First-principles data

When Sn6SSeTe4 in #156 is calculated with LDA, the volume is 28.4 Å³ per atom.